First-principles data

Calculations on the reaction O-Mn(C5H5)* + NH3 → O-Mn(NH2)* + CpH (co-reactant's ligand exchange; following O-H* + MnCp2 → O-Mn(C5H5)* + CpH; the grafted Mn is bonded to one O and one OH of the surface) on α-cristobalite SiO2(101) with 4.9 single silanols per nm² (1.63 nm² cell) with transition-state theory on RPBE//r2SCAN+rVV10 (remark: r2SCAN+rVV10 missed its lab check on barriers; the reference surface isn't in its lowest form) yield a log10 of the rate constant of crossing the barrier in s⁻¹ (from the adsorbed state, 400 °C) of 5.1.
Calculations on the reaction PHC(CH3)3* → PH2* + CH2C(CH3)2(g) (β-hydride elimination; the group's β H atom goes to the P atom that bore the alkyl) at the two atoms of one dimer (Ge-PHC(CH3)3 and Ge-H) on otherwise H-terminated Ge(001)-(2×1) (surface cell area 2.56 nm²) with transition-state theory on rev-vdW-DF2//r2SCAN+rVV10 (remark: not checked against measurements; a lower path may exist; its electronic state is in doubt) yield a log10 of the rate constant of crossing the barrier in s⁻¹ (300 °C) of -5.6, a log10 of the rate constant of crossing the barrier in s⁻¹ (400 °C) of -2.5 and a log10 of the rate constant of crossing the barrier in s⁻¹ (500 °C) of -0.3.